1. amorphous HfO2 with a surface fluorine density of 6.7 nm⁻², surface Hf atom (bonded to 3 O and 3 F, and to F of the adsorbate; 2.7 Å below the adsorbate-free surface's top heavy atom) beside intact adsorbed XeF2, 0.84 nm⁻² coverage: r2SCAN+rVV10 (remark: one small patch, and a learned potential made the glass; the surface is metastable, as it has a lower form; at best metastable, as a reacted form is lower) shortest bond length Hf-O 1.97 Å, longest bond length Hf-O 2.04 Å, shortest bond length Hf-F 2.20 Å, longest bond length Hf-F 2.32 Å, bond length Hf-F (to the adsorbate) 2.19 Å